First-principles data

corundum (Al2O3), C_Al-Ga_Al pair, defect charge +3, C1 point symmetry
functional: HSE06 at r2SCAN's lattice
average C–O bond length over 3 bonds to the defect C: 1.291 Å